Calculated properties

According to harmonic transition-state theory on RPBE//rev-vdW-DF2, Co/Si-terminated CoSi2(110): SiIOC(CH3)(CHC(CH3)(O))* -> SiOC(CH3)(CHC(CH3)(O))* + I* (remark: DFT didn't follow the whole path) has a log10 of the forward rate constant in s⁻¹ (200 °C) of 8.6, a log10 of the forward rate constant in s⁻¹ (300 °C) of 9.3, a log10 of the forward rate constant in s⁻¹ (400 °C) of 9.8 and a log10 of the backward rate constant in s⁻¹ (300 °C, per site at unit coverages) of 6.5.
At the r²SCAN level, N on O's site in hexagonal La2O3 (space group P-3m1) (net spin 0 μB at charge +7 and 1 μB at charge +6, in a metastable form at charge +7) (remark: it has rearranged away from the named sites; one charge is never the lowest (negative U); an unsure charge correction; one charge would lose its carrier to a band; from an extrapolated curve; such values missed their lab check) shows a relaxation energy (charge +7, from the geometry of charge +6) of 1.02 eV and a Huang Rhys factor (charge +7, from the geometry of charge +6) of 30.
At the r²SCAN level, an O atom (bonded to 3 In; 2.82 Å from the defect) at interstitial H (charge -1; as a hydroxyl; nearest metals In at 2.5 Å, In at 2.5 Å, In at 2.6 Å, In at 2.8 Å and In at 3.2 Å) in amorphous In-Ga oxide (In:Ga = 3:1) (remark: not checked against measurements; a learned potential made the glass; metals trap two of the electrons, and in HSE06 such forms are almost never as stable as charge +1; includes a lasting rearrangement of the glass; without the cell's charged background, about 0.2 eV higher per unit of positive charge; with the core hole its sign may differ) shows an initial-state O 1s binding-energy shift (relative to its element's mean in the defect-free film) of -0.51 eV and an initial-state O 1s binding-energy shift (relative to the same atom without the defect) of -0.06 eV.
At the r²SCAN level, an O atom (bonded to 3 In and 1 Zn; 3.07 Å from the defect) at an O vacancy holding one H (charge +1; as H on metal; the missing O was bonded to 1 In, 1 Ga and 1 Zn; nearest metals Ga at 1.8 Å, Zn at 2.0 Å, In at 2.2 Å, In at 3.3 Å and In at 3.7 Å) in amorphous In-Ga-Zn-O (In:Ga:Zn = 10:1:1) (remark: such values missed their lab check; a learned potential made the glass; the structure isn't a minimum in HSE06; the sign means little, as η is near 1) shows a quadrupole coupling C_Q of ¹⁷O of 1.48 MHz and a field-gradient asymmetry η of 0.98.
At the GGA-PBEsol level, the band of the bend of OH bonded to Ge (one mode per cell) at the reacting site before the step Ge-O-H* + HfCl4 → Ge-O-HfCl3* + HCl (earlier: GeCl4 binds at O-H and loses Cl as HCl, then H2O replaces the grafted group's Cl with OH, releasing HCl (three times)) on α-cristobalite SiO2(101) with 4.9 single silanols per nm² (1.6 nm² cell) (remark: not checked against measurements; rough, from few k-points) shows an infrared intensity (per cell, summed over both in-plane directions) of 87 km/mol.
At the HSE06 ΔSCF on r2SCAN+rVV10 geometries level, a surface Ga atom (bonded to H and 3 N; 0.2 Å above the adsorbate-free surface's top heavy atom) beside reacted SiH4 (split into SiH3 (on N) and H (on Ga)) on pristine GaN(10-10) (adsorbed at an areal density of 1.01/nm²) (remark: its lab check passed, but had no case like this; its calibration, in a metal, may not carry over; other products may be lower) shows a core-level Ga 2p3/2 binding energy (from the vacuum level of the adsorbate-free surface, calibrated to one measured line) of 1121.97 eV.
According to RPBE on rescaled r2SCAN geometries, an isolated [100] nanowire with a diameter of 1.47 nm, made of cubic Al1 Os1 (space group Pm-3m, cubic) (38 atoms/cell, cell formula Al19Os19, 300 K, I ∥ wire axis) (remark: not checked against measurements; functionals differ widely on its moments) has a ballistic conductance (Fermi level shifted by -0.2 eV) of 23.2 G₀, a ballistic conductance (Fermi level shifted by -0.1 eV) of 20.3 G₀, a ballistic conductance (Fermi level shifted by +0.1 eV) of 17.7 G₀ and a ballistic conductance (Fermi level shifted by +0.2 eV) of 16.4 G₀.
At the HSE06 level, vanadium (V, which isn't a vacancy) on Ti's site in tetragonal SrTiO3 (space group I4/mcm) (charge 0, spin 1/2, about C1 symmetry, nucleus: O with 1 Ti at 1.89 Å, 1 V at 1.99 Å and 2 Sr at 2.68 to 2.74 Å, 1.99 Å from the atom with the most spin, mean of 2 alike) (remark: some of the distortion may be the host's own) shows an isotropic ¹⁷O hyperfine coupling a of 2.88 MHz, an axial ¹⁷O hyperfine coupling b (A∥ = a + 2b) of -2.94 MHz, a quadrupole coupling eQVzz/h of ¹⁷O of -1.93 MHz, a field-gradient asymmetry η of 0.23, a net spin on the atom (in its Voronoi cell) of 0.016 electrons and a net p spin on the atom (in its PAW sphere) of 0.003 electrons.
At the PBEsol ΔSCF on r2SCAN+rVV10 geometries level, a Hf atom (bonded to 4 N, and to N of the surface) of intact adsorbed Hf(NMe2)4 on amorphous Si3N4 slab with 4.3 F/nm² and 4.3 NH/nm² on its surface (adsorbed at an areal density of 0.86/nm²) (remark: not checked against measurements; one small patch, and a learned potential made the glass; the surface is metastable, as it has a lower form; less sure for a transition metal in a compound) shows a core-level Hf 4f7/2 binding-energy shift (relative to Hf bonded to 4 N in gaseous Hf(NMe2)4) of 0.48 eV.
According to transition-state theory on RPBE, a single Al adatom on the Ni(100) surface (remark: the same calculation in r2SCAN+rVV10 missed its lab check on barriers; the prefactor is assumed, and may be tenfold off) has a rate per path of exchange with a surface atom (25 °C) of 0.0048 s⁻¹, a rate per path of exchange with a surface atom (100 °C) of 5.4 s⁻¹, a rate per path of exchange with a surface atom (250 °C) of 16000 s⁻¹ and a rate per path of exchange with a surface atom (400 °C) of 1.4e+06 s⁻¹.
According to r²SCAN, vacancy-mediated ruthenium diffusion in cubic Ni3 Si1 (space group Pm-3m, cubic) (replacing nickel, with a nickel-site vacancy as its partner) (remark: not checked against measurements; an upper bound; activation energies built on it missed their lab check) has a migration barrier (in all three dimensions) of 1.25 eV and a top of the highest hop in which the guest moves (above the lowest guest-vacancy pair) of 1.23 eV.
At the r²SCAN level, a Zn atom (bonded to 5 O; 3.99 Å from the defect) at an O vacancy (charge 0; the missing O was bonded to 3 Ga and 1 Zn; nearest metals Ga at 1.4 Å, Ga at 1.8 Å, Ga at 2.4 Å, Zn at 2.5 Å and Ga at 3.7 Å) in amorphous In-Ga-Zn-O (In:Ga:Zn = 1:4:1) (remark: such values missed their lab check; a learned potential made the glass) shows a quadrupole coupling C_Q of ⁶⁷Zn of 16.1 MHz and a field-gradient asymmetry η of 0.85.
According to r2SCAN+rVV10, the ligand transfer F* + B(CH3)3 → CH3* + BF(CH3)2, which hands CH3 to a top Al atom (originally bonded to 6 F) on α-AlF3(01-12), six-coordinated site (in-plane supercell area: 1.92 nm2) (remark: this method missed its lab check on barriers; a higher saddle may lie on the way; the saddle may be that of another motion) has an activation barrier (from the adsorbed state) of 0.98 eV, a transition-state energy (relative to the separated reactants) of 0.23 eV and a reverse barrier (from the adsorbed products) of 1.08 eV.
At the binary-encounter-Bethe (BEB) theory on G0W0 levels//ωB97X-D3(BJ) level, gaseous NbS (name: niobium monosulfide) (remark: not checked against measurements) shows a total electron-impact ionization cross section at 50 eV of 11.6 Å², a total electron-impact ionization cross section at 70 eV of 11.4 Å², a total electron-impact ionization cross section at 100 eV of 10.4 Å², a total electron-impact ionization cross section at 200 eV of 7.73 Å², a total electron-impact ionization cross section at 500 eV of 4.32 Å² and a total electron-impact ionization cross section at 1000 eV of 2.57 Å².
According to RPBE//r2SCAN+rVV10, α-Al2O3(1-102) (initially bare) after replacement of 0.8 O/nm² with 2 Cl per O (in-plane supercell area: 1.22 nm2) has a shift of the vacuum level from the unmodified surface (against the potential deep in the slab) of 0.84 eV.
According to r²SCAN, an excess oxygen atom in a-Ti42C17N41 (one simulation box, in the deepest energy well, surrounded by Ti at 1.87, 1.99, 2.01 and 2.25 Å) (remark: a learned potential made the glass) has a Bader charge of O of -1.24 e, a rough partial volume of O of 5.8 Å³ and a largest displacement of a host atom (one of Ti) of 0.25 Å.